DFT results

formula	symmetry	theory	resistivity times mean free path along worst axis [×10⁻¹⁶ Ω m²]
orthorhombic Ca7 Mg5 Sr1	Imm2, No. 44	DFT (r2SCAN)	26.5